Simulation summary

r²SCAN+SOC gives C14H13BrF4N2O (P-1) a valence spin splitting of 0.00 meV, a valence spin splitting coefficient α of 0.00 eV Å, a conduction spin splitting of 0.00 meV and a conduction spin splitting coefficient α of 0.00 eV Å.

r²SCAN+rVV10 gives C7H6CuN4 (Cmcm) a mean Bader basin volume (Cu) of 12.2 Å³, a mean Bader basin volume (C) of 10.2 Å³, a mean Bader basin volume (N) of 11.7 Å³ and a mean Bader basin volume (H) of 6.8 Å³.

r2SCAN meta-GGA gives intermetallic MnNi2Zn (Fm-3m) a shear modulus of 79.1 GPa, a Young's modulus of 204 GPa, a Poisson ratio of 0.29, a density of 8.30 g/cm³, a hydrostatic bulk modulus of 163 GPa and a universal anisotropy index of 2.1.

r2SCAN meta-GGA gives barium copper vanadium sulfide (Ba2Cu3VS6) (C2/c) a hole mass (along c) of 1.2 m_e, a hole mass (along b) of 1.5 m_e and a hole mass (normal to the bc plane) of 19 m_e.

r2SCAN meta-GGA predicts that intermetallic Ba2Pt3AuIn4 (P-4m2) has a reflectance (450 nm) of 49 %, a reflectance (550 nm) of 63 %, a reflectance (633 nm) of 63 % and a reflectance (650 nm) of 63 %.

r2SCAN meta-GGA gives intermetallic Au5Zn6 (Immm) a nearest neighbours (Au–Zn) of 2.62 Å.

r2SCAN meta-GGA gives perovskite-type rubidium niobate (Amm2) an elastic constant (C44) of 2.9 GPa, an elastic constant (C55) of 86.3 GPa and an elastic constant (C66) of 97.0 GPa.

r²SCAN+rVV10 gives MnS6Sb4Se (C2/m) an elastic constant (C44) of 9.2 GPa, an elastic constant (C55) of 12.6 GPa, an elastic constant (C66) of 44.0 GPa, an elastic constant (C15) of -2.1 GPa, an elastic constant (C25) of 0.0 GPa and an elastic constant (C35) of -1.2 GPa.

r²SCAN+rVV10 gives potassium lithium titanium selenide (KLiTiSe3) (C2/c) a quadrupole coupling size (Li) of 0.045 MHz, a highest NQR line (Li) of 0.022 MHz, a field gradient Vzz (Ti) of -1.58 ×10²¹ V/m², a field gradient's asymmetry (Ti) of 0.79, a quadrupole coupling size (Ti) of 9.41 MHz and a highest NQR line (Ti) of 1.88 MHz.

r2SCAN meta-GGA gives Cr13Mn3 (Amm2) a states at the Fermi level per eV per atom of its element (Cr 3d) of 0.33 and a states at the Fermi level per eV per atom of its element (Mn 3d) of 0.42.

r²SCAN+rVV10 gives SrCd2Sb2 (P-3m1) a field gradient Vzz (Sb) of -2.16 ×10²¹ V/m², a field gradient's asymmetry (Sb) of 0.00, a quadrupole coupling size (Sb) of 28.3 MHz and a highest NQR line (Sb) of 8.50 MHz.

r2SCAN meta-GGA predicts that intermetallic ScPd2Ga2 (Pmmn) has a volume of 16.7 Å³/atom.

r2SCAN meta-GGA gives intermetallic MnPd3Au (C2/c) a formation energy of -0.33 eV/atom.

r2SCAN meta-GGA predicts that ordered CoGa0.5Al0.5 (P4/mmm) has an electrons per atom (filled shells, Co 3d) of 8.0, a band centre from the Fermi level (filled shells, Co 3d) of -1.83 eV, an electrons per atom (filled shells, Ga 4s) of 1.0, a band centre from the Fermi level (filled shells, Ga 4s) of -7.80 eV, an electrons per atom (filled shells, Ga 4p) of 2.4 and a band centre from the Fermi level (filled shells, Ga 4p) of -4.55 eV.

r²SCAN shifted to the HSE06 gap predicts that Bi14O34S5 (C2) has a refractive index at 589 nm (at 7° from a) of 2.23, a refractive index at 589 nm (along b) of 2.30 and a refractive index at 589 nm (nearly perpendicular to the ab plane) of 2.37.

r2SCAN meta-GGA gives intermetallic Zr3Ru2Ag (P4/mmm) a resistivity times mean free path along worst axis of 33.0 ×10⁻¹⁶ Ω m².